First-principles data

Crystal & Case & Theory & Remark & Result \\
\hline
reaction Al(acac)(CH3)2* → Al(acac)(CH3)* + CH3* on Rh(211) & acac: acetylacetonate & RPBE//rev-vdW-DF2 & this method puts whole depositions too far uphill & ΔE_r (each adsorbed species calculated separately) -1.23 eV \\
bare W(110) surface & reaction [C5H14NSi]* + HfCp2Cl2 → Cl* + [C5H14NSi]Hf(C5H5)2Cl* (HfCp2Cl2 = dichlorobis(cyclopentadienyl)hafnium) at a full inhibitor layer of (dimethylamino)trimethylsilane (bound by SiMe3(NMe2) → SiC5H14N* + ½ H2; 2.0 per nm²), 1.48 nm² cell & r2SCAN+rVV10 & not checked against measurements & reaction energy with the products still adsorbed, referenced to the separated reactants 0.21 eV \\